DFT (r2SCAN) predicts that monoclinic BaSb2 (#11) has a shear modulus of 16 GPa and a Young's modulus of 41 GPa.
DFT (r2SCAN) predicts that cubic O7Tb2V2 (#227) has a bulk modulus of 214 GPa.
phonons alone in r2SCAN, at 300 K predicts that ScNi2Si2 (I4/mmm) has a mean free path of electrons at 300 K in r2SCAN of 6.6 nm.
DFT (PBEsol) gives orthorhombic AlSc3Zn2 (#65) a density of 4.43 g/cm³, an energy above competing phases of 1 meV/atom and a states at Fermi level of 0.90 per eV per atom.